{"compound": "Cu7Sn", "space_group": "Fm-3m", "method": "DFT-r2SCAN", "lowest principal plasma energy [eV]": 6.50, "flat-surface solar absorptance [%]": 23, "quasi-static Q_LSPR (−ε1/ε2) at 633 nm": 1.33, "R(633 nm) [%]": 73, "T_vis (10 nm film) [%]": 36}
{"compound": "Li2CaMg2Cd5", "space_group": "P4/mmm", "system": "wavelength: 300, thickness: 10", "method": "DFT-PBEsol", "lowest principal plasma energy [eV]": 5.81, "intermediate principal plasma energy normalized to the largest": 1, "R(300 nm) [%]": 73, "quasi-static Q_LSPR (−ε1/ε2) at 300 nm": 2.10, "L* value": 92, "redness (a*)": 2}
{"compound": "CuAu-type NaBi", "method": "DFT-r2SCAN", "lowest principal plasma energy [eV]": 3.27, "flat-surface solar absorptance [%]": 26, "quasi-static Q_LSPR (−ε1/ε2) at 250 nm": 0.48, "R(250 nm) [%]": 41, "luminous transmittance in daylight (10 nm film) [%]": 77, "reflectance difference between polarizations at 250 nm [points]": 14}
{"compound": "HfSiTe (hafnium silicon telluride)", "space_group": "P4/nmm", "system": "wavelength: 633, thickness: 10", "method": "DFT-PBEsol", "lowest principal plasma energy [eV]": 1.47, "intermediate principal plasma energy normalized to the largest": 1, "R(633 nm) [%]": 41, "quasi-static Q_LSPR (−ε1/ε2) at 633 nm": 0.00, "L* value": 71, "redness (a*)": -2}